Simulation summary

Li2CuRhF8 (Cmmm) was studied in r²SCAN+U, where its energy above hull equals 22 meV/atom and its density equals 4.18 g/cm³.